With PBEsol, we obtain for the a fault with a vector of about [0.67 -0.33 0.16], which began as the Al-rich antiphase boundary on (1 1 1) with displacement vector 1/2[1 -1 1] in CsCl-type IrAl (remark: not checked against measurements; it slid to another displacement vector as it relaxed) an antiphase boundary energy (at the chemical potential of elemental Al) of -0.115 J/m².
Calculations on an Al-rich APB in CsCl-structure RuAl, boundary plane (1 0 0), APB vector 1/2[1 1̄ 1] with PBEsol (remark: not checked against measurements) yield an antiphase boundary energy (at the chemical potential of elemental Al) of -1.246 J/m².
With RPBE, we obtain for an Rh-rich APB in CsCl-structure RhAl, boundary plane (1 0 0), APB vector 1/2[1 1̄ 1] (remark: not checked against measurements) an antiphase boundary energy (at the chemical potential of elemental Al) of 3.945 J/m².
Calculations on the Os-rich antiphase boundary on (2 1 0) with displacement vector 1/2[1 -1 1] in CsCl-type OsAl with RPBE (remark: not checked against measurements) yield an antiphase boundary energy (at the chemical potential of elemental Al) of 1.003 J/m².